Ag2Sn3I8 (C2/m) by r2SCAN+rVV10 → energy of formation -0.42 eV per atom